Comparing methods with experiment: cohesive energy

fcc Pt: calculated: r2SCAN 5.68 eV/atom; r2SCAN+rVV10 6.12 eV/atom | lab: 565.7 kJ/mol, or 5.863 eV per atom; 565 kJ/mol, or 5.86 eV per atom (enthalpy of atomization); 5.85 eV per atom (298 K); 5.6 eV per atom (sublimation energy)
orthorhombic Sb2Se3: calculated: diffusion Monte Carlo on cohesion (with LDA's fixed nodes) 2.8 eV/atom; diffusion Monte Carlo, on the r2SCAN+rVV10 structure 2.83 eV/atom; r2SCAN+rVV10 3.03 eV/atom; r2SCAN 2.82 eV/atom; PBE 2.91 eV/atom | lab: 2.82 eV per atom (heats of formation)
Hg (R-3m): calculated: r2SCAN 0.46 eV/atom | lab: 0.67 eV per atom (solid, 0 K)
B1 CeAs: calculated: r2SCAN+rVV10 5.42 eV/atom; r2SCAN 5.17 eV/atom; PBE 5.1 eV/atom | lab: 247 kcal/mol, or 5.36 eV per atom (six-coordinate structure)
CdCl2-type NiBr2: calculated: r2SCAN+rVV10 3.3 eV/atom; r2SCAN 3.14 eV/atom | lab: 2.96 eV per atom (heats of formation); 2.97 eV per atom
HgBr2 (Cmc21): calculated: r2SCAN+rVV10 1.78 eV/atom | lab: 1.57 eV per atom (heats of formation); 109.1 kcal/mol, or 1.577 eV per atom (298 K)
rock-salt ThC: calculated: r2SCAN+rVV10 7.46 eV/atom; PBE 7.35 eV/atom; r2SCAN 7.19 eV/atom | lab: 1435 kJ/mol, or 7.436 eV per atom (heats of formation)
alpha-FeF3: calculated: PBE 4.29 eV/atom; r2SCAN+rVV10 4.54 eV/atom; r2SCAN 4.45 eV/atom | lab: 4.25 eV per atom (heats of formation)
MgBr2 (P-3m1): calculated: AFQMC, on the r2SCAN+rVV10 structure 3.23 eV/atom; r2SCAN+rVV10 3.3 eV/atom; r2SCAN 3.17 eV/atom; RPA, on the r2SCAN+rVV10 structure 3.02 eV/atom; diffusion Monte Carlo, on the r2SCAN+rVV10 structure 3.2 eV/atom | lab: 214 kcal/mol, or 3.093 eV per atom (298 K); 3.12 eV per atom (heats of formation)
Fe(OH)2 (P-3m1): calculated: r2SCAN+rVV10 4.2 eV/atom; r2SCAN 4.12 eV/atom; PBE 4.03 eV/atom | lab: 1918.9 kJ/mol, or 3.9776 eV per atom (298.15 K, atomisation enthalpy at 298 K)
villiaumite (NaF): calculated: AFQMC on cohesion (with the RPA's size correction) 4.014 eV/atom; diffusion Monte Carlo on cohesion (with LDA's fixed nodes) 3.98 eV/atom; PBE 3.83 eV/atom; the RPA on formation and cohesion (on r2SCAN's orbitals) 3.83 eV/atom; r2SCAN 3.93 eV/atom | lab: 181.9 kcal/mol, or 3.944 eV per atom
NiCl2 (R-3m): calculated: PBE 3.21 eV/atom | lab: 3.37 eV per atom (heats of formation)